First-principles data

Compound & Case & Method & d(Si–Sb) for the bond to the leaving group [Å] & Imaginary frequency magnitude [cm^-1] \\
\hline
second transition state in the aqueous cleavage of the Si-Sb bond of SiH2(OH)-SbH2 (a cluster model of antimony-doped silicon) by NH2O⁻ & 3 further explicit waters, etchant at 1 mol/L, associative path; at this point: Si-Sb breaks & B3LYP-D4/C-PCM & 3.218 & 41 \\